DFT results

- gaseous Hf(OMe)4: PBE0-D3(BJ) dipole moment 0.06 D, HOMO energy -7.51 eV, calculated HOMO-LUMO gap 7.24 eV, zero-point energy 433.2 kJ/mol, standard entropy at 298 K 530 J/(mol K), harmonic wavenumber of the strongest infrared band 1229 cm-1
- gaseous Al(CH2CHCH2)I2: ωB97X-D3(BJ) dipole moment 2.65 D
- gaseous [LaH3]2: PBE0-D3(BJ) dipole moment 0.01 D, HOMO energy -6.38 eV, calculated HOMO-LUMO gap 4.59 eV, zero-point energy 86.0 kJ/mol, standard entropy at 298 K 311 J/(mol K), harmonic wavenumber of the strongest infrared band 1271 cm-1
- gaseous GaMe(NHMe), name: methyl(methylamido)gallium: ωB97M-V without VV10//ωB97X-D3(BJ) dipole moment 0.48 D
- gaseous Ni(CO)2(py), name: dicarbonyl(pyridine)nickel: ωB97M-V without VV10//ωB97X-D3(BJ) dipole moment 6.99 D
- free pair of neutral argon and yttrium atoms, lowest electronic state found, positive if the Y end is positive: scalar-relativistic r2SCAN dipole moment (2 Å apart) -2.07 D, dipole moment (2.2 Å apart) -2.68 D, dipole moment (2.4 Å apart) -2.61 D, dipole moment (2.6 Å apart) -2.44 D, dipole moment (2.8 Å apart) -2.18 D, dipole moment (3 Å apart) -1.85 D
- an isolated pair of neutral He and Ar atoms, lowest electronic state found, positive if the Ar end is positive: scalar-relativistic r2SCAN dipole moment (0.05 Å apart) 0.85 D, dipole moment (0.07 Å apart) 1.45 D, dipole moment (0.1 Å apart) 1.69 D, dipole moment (0.125 Å apart) 1.48 D, dipole moment (0.15 Å apart) 1.80 D, dipole moment (0.2 Å apart) 1.59 D
- gaseous Nb(SH)5, name: pentakis(sulfanyl)niobium: ωB97M-V without VV10//ωB97X-D3(BJ) dipole moment 1.17 D
- gaseous ZnH(iPr): PBE0-D3(BJ) dipole moment 0.57 D, HOMO energy -6.77 eV, calculated HOMO-LUMO gap 6.29 eV, zero-point energy 259.5 kJ/mol, standard entropy at 298 K 327 J/(mol K), harmonic wavenumber of the strongest infrared band 1916 cm-1
- gaseous NbHCl4: PBE0-D3(BJ) dipole moment 0.32 D, HOMO energy -8.58 eV, calculated HOMO-LUMO gap 4.79 eV, zero-point energy 34.2 kJ/mol, standard entropy at 298 K 376 J/(mol K), harmonic wavenumber of the strongest infrared band 420 cm-1
- gaseous BCl2(OtBu): PBE0-D3(BJ) dipole moment 3.06 D, HOMO energy -8.60 eV, calculated HOMO-LUMO gap 8.29 eV, zero-point energy 350.5 kJ/mol, standard entropy at 298 K 404 J/(mol K), harmonic wavenumber of the strongest infrared band 1425 cm-1
- free pair of neutral phosphorus and vanadium atoms, lowest electronic state found, positive if the V end is positive: scalar-relativistic r2SCAN dipole moment (1.6 Å apart) 2.49 D, dipole moment (1.8 Å apart) 3.41 D, dipole moment (2 Å apart) 4.01 D